Q: What does HSE06 on r2SCAN geometries give for the O atom (of those within 4 Å) whose 1s level changes most at interstitial H (charge -1) in amorphous indium-gallium oxide (2:1 In:Ga) (remark: such values missed their lab check; a learned potential made the glass; some sites aren't minima in HSE06; some sites include a lasting rearrangement of the glass; most sites probably have a lower form)?
A: The mean magnitude of the nuclear quadrupole coupling constant C_Q of ¹⁷O over the 6 sites bonded to 3 In is 5.93 MHz, the ¹⁷O NMR quadrupolar coupling magnitude abs(C_Q), averaged over the 6 sites with 3 O–In and 1 O–Ga bonds each is 2.43 MHz and the mean magnitude of the nuclear quadrupole coupling constant C_Q of ¹⁷O over the 4 sites bonded to 4 In is 2.99 MHz.

Task: estimate the LAK on r2SCAN geometries result for the O atom (of those within 4 Å) whose 1s level changes most at interstitial H (charge -1) in amorphous In-Zn oxide (In:Zn = 1:5) (remark: such values missed their lab check; a learned potential made the glass; some sites aren't minima in HSE06; some sites include a lasting rearrangement of the glass; most sites probably have a lower form).
Answer: mean magnitude of the ¹⁷O quadrupolar coupling constant C_Q over 24 sites 2.57 MHz, lower end of the range of ¹⁷O C_Q magnitudes across 24 sites 1.34 MHz, largest absolute ¹⁷O quadrupole coupling constant C_Q among 24 sites 5.13 MHz, variability (1 SD) in the magnitude of the ¹⁷O QCC (C_Q) across 24 sites 0.90 MHz, ¹⁷O NMR quadrupolar coupling magnitude abs(C_Q), averaged over the 3 sites with 1 O–In and 2 O–Zn bonds each 2.75 MHz and ¹⁷O NMR quadrupolar coupling magnitude abs(C_Q), averaged over the 8 sites with 1 O–In and 3 O–Zn bonds each 2.49 MHz

Task: estimate the LAK on r2SCAN geometries result for the O atom (of those within 4 Å) whose 1s level changes most at an O vacancy holding two H (charge 0) in amorphous In-Ga-Zn oxide (In:Ga:Zn = 2:3:1) (remark: such values missed their lab check; a learned potential made the glass; some sites include a lasting rearrangement of the glass).
Answer: mean magnitude of the ¹⁷O quadrupolar coupling constant C_Q over 8 sites 3.72 MHz, lower end of the range of ¹⁷O C_Q magnitudes across 8 sites 1.82 MHz, largest absolute ¹⁷O quadrupole coupling constant C_Q among 8 sites 5.32 MHz and variability (1 SD) in the magnitude of the ¹⁷O QCC (C_Q) across 8 sites 1.21 MHz

Q: What does HSE06 on r2SCAN geometries give for a hydroxyl's O at interstitial H (charge -1; with two electrons trapped on metals) in amorphous oxide with a metal composition of In:Ga:Zn = 4:2:3 (remark: such values missed their lab check; a learned potential made the glass; most sites may ionize in a larger cell; some sites include a lasting rearrangement of the glass; most sites are probably less stable than at charge +1)?
A: The ¹⁷O NMR quadrupolar coupling magnitude abs(C_Q), averaged over the 6 sites with 2 O–In and 1 O–Zn bonds each is 5.30 MHz.

Q: What does LAK on r2SCAN geometries give for the O atom (of those within 4 Å) whose 1s level changes most at an O vacancy (charge +2) in amorphous oxide with a metal composition of In:Ga:Zn = 2:1:1 (remark: such values missed their lab check; a learned potential made the glass; some sites aren't minima in HSE06; some sites include a lasting rearrangement of the glass)?
A: The mean magnitude of the ¹⁷O quadrupolar coupling constant C_Q over 34 sites is 3.28 MHz, the lower end of the range of ¹⁷O C_Q magnitudes across 34 sites is 0.49 MHz, the largest absolute ¹⁷O quadrupole coupling constant C_Q among 34 sites is 5.99 MHz, the variability (1 SD) in the magnitude of the ¹⁷O QCC (C_Q) across 34 sites is 1.32 MHz, the ¹⁷O NMR quadrupolar coupling magnitude abs(C_Q), averaged over the 4 sites with 2 O–In and 1 O–Ga bonds each is 4.76 MHz and the size of the quadrupole coupling C_Q of ¹⁷O, mean over the 4 sites where it's bonded to 2 In, 1 Ga and 1 Zn is 2.75 MHz.

Task: estimate the LAK on r2SCAN geometries result for the O atom (of those within 4 Å) whose 1s level changes most at an O vacancy (charge +2) in amorphous indium-zinc oxide (1:3 In:Zn) (remark: such values missed their lab check; a learned potential made the glass; some sites include a lasting rearrangement of the glass).
Answer: mean magnitude of the nuclear quadrupole coupling constant C_Q of ¹⁷O over the 8 sites bonded to 4 Zn 2.88 MHz

Q: What does HSE06 on r2SCAN geometries give for a hydroxyl's O at interstitial H (charge +1) in amorphous indium-gallium oxide (1:1 In:Ga) (remark: such values missed their lab check; a learned potential made the glass; some sites include a lasting rearrangement of the glass)?
A: The mean magnitude of the ¹⁷O quadrupolar coupling constant C_Q over 32 sites is 5.57 MHz, the lower end of the range of ¹⁷O C_Q magnitudes across 32 sites is 1.94 MHz, the largest absolute ¹⁷O quadrupole coupling constant C_Q among 32 sites is 6.96 MHz, the variability (1 SD) in the magnitude of the ¹⁷O QCC (C_Q) across 32 sites is 1.18 MHz, the mean magnitude of the nuclear quadrupole coupling constant C_Q of ¹⁷O over the 5 sites bonded to 2 In is 5.89 MHz and the ¹⁷O NMR quadrupolar coupling magnitude abs(C_Q), averaged over the 9 sites with 2 O–In and 1 O–Ga bonds each is 5.04 MHz.